unsupported 4-cation-layer (001) slab cleaved from ferroelectric o-HfO2 (Pca21), c is the polar axis, no adsorbates, in-plane lattice allowed to relax, areas and surface polarity labels refer to the as-cut slab by r2SCAN+rVV10 (remark: not checked against measurements; the film left that phase as it relaxed, and what it became depends on the search) -> ⟨M–O⟩ bond length of 2-coordinated O at the negative polar (P⁻) termination 1.97 Å, mean atoms-in-molecules (AIM) charge per O atom bonded to 2 cations at the negative (P−) polar face -1.23 e, ⟨M–O⟩ bond length of 4-coordinated O at the negative polar (P⁻) termination 2.22 Å, mean atoms-in-molecules (AIM) charge per O atom bonded to 4 cations at the negative (P−) polar face -1.35 e
unsupported 5-cation-layer (111) slab cleaved from ferroelectric o-ZrO2 (Pca21), 1×2 slab, polar c axis, OH⁻ and H⁺ adsorbed on the positive and negative faces respectively, 1 of each per 92 Å² cell by r2SCAN+rVV10 (remark: not checked against measurements) -> ⟨M–O⟩ bond length of 2-coordinated O at the negative polar (P⁻) termination 2.00 Å, mean atoms-in-molecules (AIM) charge per O atom bonded to 2 cations at the negative (P−) polar face -1.26 e, ⟨M–O⟩ bond length of 3-coordinated O at the negative polar (P⁻) termination 2.15 Å, mean atoms-in-molecules (AIM) charge per O atom bonded to 3 cations at the negative (P−) polar face -1.34 e, ⟨M–O⟩ bond length of 4-coordinated O at the negative polar (P⁻) termination 2.20 Å, mean atoms-in-molecules (AIM) charge per O atom bonded to 4 cations at the negative (P−) polar face -1.34 e
a free-standing (110) film of 8 cation layers cut from monoclinic (P21/c) Hf0.5Zr0.5O2, Hf and Zr in alternate planes, at -3% biaxial strain, bare by r2SCAN+rVV10 (remark: not checked against measurements) -> average metal–oxygen bond distance for O bonded to 2 cations on the side with the higher vacuum level 1.98 Å, Bader charge averaged over O atoms bound to 2 cations on the face of higher vacuum level -1.24 e, average metal–oxygen bond distance for O bonded to 3 cations on the side with the higher vacuum level 2.08 Å, Bader charge averaged over O atoms bound to 3 cations on the face of higher vacuum level -1.30 e